Calculations on Yb (Im-3m) with r2SCAN yield a shear modulus of 16.6 GPa, a Young's modulus of 39.7 GPa, a Poisson ratio of 0.20, a density of 8.52 g/cm³, a hydrostatic bulk modulus of 21.8 GPa and a universal anisotropy index of 2.2. Experiment gives Yb (Fm-3m) a Young's modulus of 23.9 GPa and a bulk modulus of 13.2 GPa. Experiment gives Yb (fcc, Fm-3m) a density of 6.966 g/cm³ (293 K, X-ray). Experiment gives Yb (α) a Poisson's ratio of 0.207. Experiment gives Yb (β) a shear modulus of 9.9 GPa (298 K).